First-principles data

crystal, space group, case, functional, remark, result
KSeO4, P-1, uniaxial strain ∥ [100]: +2.25%, PBEsol, -, E(ε) − E(0) 0.176 meV atom⁻¹; axial stress under uniaxial loading (tensile positive) 0.310 GPa
RuNb7, Im-3m, uniaxial strain ∥ [001]: +1.5%, vdW-DF2, -, DOS within ~0.2 eV of EF 1.059 states/eV per atom
Sr4Li3AgTe4F4, I-42m, -, PBEsol, doubtful, mh* (harmonic average over directions) 0.532 m0
SnKH, P21/m, -, PET-OMat-S (machine-learned potential), -, frequency of the lowest Γ-point optical mode (negative values denote imaginary frequencies) 66.96 cm^-1